First-principles data

## barium gold oxide (BaAuO2) [P6_3/mmc]
DFT (PBEsol) results
remark: without LO-TO splitting
maximum zone-center phonon frequency (no LO-TO splitting): 692 cm⁻¹

## Si2I [R-3m]
rev-vdW-DF2 results
remark: without LO-TO splitting
maximum zone-center phonon frequency (no LO-TO splitting): 486 cm⁻¹

## vanadium pentasulfide [C2/c]
DFT (PBEsol) results
remark: without LO-TO splitting
maximum zone-center phonon frequency (no LO-TO splitting): 403 cm⁻¹

## Nb-Pd-Al compound NbPd2Al [P4/mmm], at p = 2 GPa
DFT (PBEsol) results
remark: without LO-TO splitting
maximum zone-center phonon frequency (no LO-TO splitting): 321 cm⁻¹

## NiCuSb2 [P-3m1]
DFT (LDA) results
remark: without LO-TO splitting
maximum zone-center phonon frequency (no LO-TO splitting): 239 cm⁻¹

## ordered In0.25Al0.75As0.5Sb0.5 [R3m], at the lattice parameters of InAl3P2Sb2
PET-OMAD-S (machine-learned potential) results
remark: without LO-TO splitting
maximum zone-center phonon frequency (no LO-TO splitting): 370 cm⁻¹

## ScAl4As5 [I-4]
SevenNet-l3i5 (machine-learned potential) results
remark: without LO-TO splitting
maximum zone-center phonon frequency (no LO-TO splitting): 330 cm⁻¹

## LuAP [Imma]
r2SCAN+D3(BJ)-ATM results
remark: without LO-TO splitting
maximum zone-center phonon frequency (no LO-TO splitting): 783 cm⁻¹

## Zr-Au compound ZrAu2 [I4/mmm]
hybrid DFT (HSE06) results
remark: without LO-TO splitting
maximum zone-center phonon frequency (no LO-TO splitting): 190 cm⁻¹

## ordered Zr0.75Ti0.25O2 [P-43m], +1.6% biaxial strain parallel to (001)
DFT (PBEsol) results
remark: without LO-TO splitting
maximum zone-center phonon frequency (no LO-TO splitting): 715 cm⁻¹

## TiWCN [R3m], at p = 7.5 GPa
hybrid DFT (HSE06) results
remark: without LO-TO splitting
maximum zone-center phonon frequency (no LO-TO splitting): 749 cm⁻¹

## Sc3P2Se [Immm]
hybrid DFT (HSE06) results
remark: without LO-TO splitting
maximum zone-center phonon frequency (no LO-TO splitting): 341 cm⁻¹

## lithium cadmium arsenide (LiCdAs) [P6_3mc]
DFT (PBEsol) results
remark: without LO-TO splitting
maximum zone-center phonon frequency (no LO-TO splitting): 272 cm⁻¹

## ordered HgSe0.2Te0.8 [Imm2]
PET-OMat-S (machine-learned potential) results
remark: without LO-TO splitting
maximum zone-center phonon frequency (no LO-TO splitting): 146 cm⁻¹

## Ga2S2Se [Cc], -3% biaxial strain parallel to (001)
hybrid DFT (HSE06) results
remark: without LO-TO splitting
maximum zone-center phonon frequency (no LO-TO splitting): 408 cm⁻¹

## Au3AsSe4 [P-43m]
PET-MAD-S 1.6 (machine-learned potential) results
remark: without LO-TO splitting
maximum zone-center phonon frequency (no LO-TO splitting): 138 cm⁻¹